Computed values

At the DFT (PBEsol) level, LaPd2As2 (No. 139) shows a density of states within about 0.2 eV of the Fermi energy of 0.320 states/eV per atom.
According to LDA (VWN), Nb2CIn MAX phase (No. 194) has a density of states within about 0.2 eV of the Fermi energy of 0.463 states/eV per atom.
According to AM05, Pt6GeSi2 (P31m) (remark: doubtful: the cell's symmetry or starting geometry may have kept it from a lower structure) has a density of states within about 0.2 eV of the Fermi energy of 0.183 states/eV per atom.
At the r2SCAN meta-GGA level, InB2As3 (No. 42) (remark: doubtful) shows a density of states within about 0.2 eV of the Fermi energy of 0.080 states/eV per atom.
According to AM05, Sr2TiFeO6 (No. 225) has a density of states within about 0.2 eV of the Fermi energy of 0.324 states/eV per atom, a spin polarisation near the Fermi level of -98.26 % and a largest on-site spin moment of 1.640 μB.
According to DFT (PBE), InCoO3 (No. 194) has a density of states within about 0.2 eV of the Fermi energy of 0.588 states/eV per atom, a spin polarisation near the Fermi level of -80.69 % and a largest on-site spin moment of 1.451 μB.
According to r2SCAN meta-GGA, TiNbV2N4 (No. 156) (biaxially strained by -1.5% in the (0001) plane) has a density of states within about 0.2 eV of the Fermi energy of 0.432 states/eV per atom.
At the DFT-LDA level, Pd2SeTe (P-6m2) (-1% biaxial strain in the (0001) plane) shows a density of states within about 0.2 eV of the Fermi energy of 0.542 states/eV per atom.
At the optB88-vdW level, PdPt2NiSi4 (No. 6) (shear strain of +3% between the [001] and [100] directions) shows a density of states within about 0.2 eV of the Fermi energy of 0.282 states/eV per atom.
According to DFT (PBE), TiNbN2 (No. 141) has a density of states within about 0.2 eV of the Fermi energy of 0.456 states/eV per atom.
At the DFT (PBE) level, CeNi4Si (No. 65) (remark: doubtful) shows a density of states within about 0.2 eV of the Fermi energy of 1.024 states/eV per atom.
According to DFT-LDA, Si2SeCTe5 (No. 156) (at p = 2 GPa) (remark: doubtful) has a density of states within about 0.2 eV of the Fermi energy of 0.164 states/eV per atom.
At the optB86b-vdW level, GeSiCSn (No. 160) shows a density of states within about 0.2 eV of the Fermi energy of 0.389 states/eV per atom and a mean Fermi velocity ⟨vF⟩ of 7.811 10⁵ m/s.
According to DFT (PBEsol), NbCr2Si6 (No. 21) ((001) in-plane biaxial strain of +2%, no out-of-plane cell relaxation) has a density of states within about 0.2 eV of the Fermi energy of 0.436 states/eV per atom, a total energy per atom referenced to zero strain of 13.82 meV atom⁻¹ and a ⟨σ∥⟩ (tension positive) of 8.313 GPa.
According to DFT (PBE), YP (No. 225) (constrained to the YAs lattice) has a density of states within about 0.2 eV of the Fermi energy of 0.095 states/eV per atom, a G_VRH of 49.91 GPa, a Hill-averaged Young's modulus of 117.8 GPa, an elastic stiffness coefficient c11 of 137.2 GPa, an elastic stiffness coefficient c12 of 23.43 GPa and an elastic stiffness coefficient c44 of 45.73 GPa.
According to DFT (PBE), NbSb2 (No. 12) ((010) in-plane biaxial strain of -3.6%, no out-of-plane cell relaxation) has a density of states within about 0.2 eV of the Fermi energy of 0.162 states/eV per atom, a total energy per atom referenced to zero strain of 53.37 meV atom⁻¹ and a ⟨σ∥⟩ (tension positive) of -11.14 GPa.